First-principles data

Hf$_{2}$Si$_{2}$O$_{5}$N$_{2}$ with an amorphous structure, reaction Hf-N + H2O → Hf-OH + H-N of one molecule with one Hf-N bond, at one 2.12 Å bond picked as typical, with the attacked Hf bonded to 3 O and 2 N, and the leaving N to 1 Si and 2 Hf at angles of 99° and 135° to the bond, in the product / r²SCAN+rVV10 (remark: a learned potential made the glass; other bonds change too; the attacked bond doesn't fully break) / interatomic distance from the attacked Hf center to the leaving-group N: 2.34 Å / separation between the Hf under attack and the incoming molecule's O: 2.14 Å / interatomic distance between the reacting molecule's O and the migrating H: 3.51 Å / N···H distance (leaving atom to transferred atom): 1.03 Å